Computed values

* potassium lithium aluminum hydride (K2LiAlH6) in Fm-3m: TASK onset of strong absorption (10 per μm) 7.211 eV, reflectance at 589 nm 6.021 %, refractive index at 589 nm 1.650, extinction coefficient at 589 nm 0.000, refractive index at 193 nm 2.092, extinction coefficient at 193 nm 0.007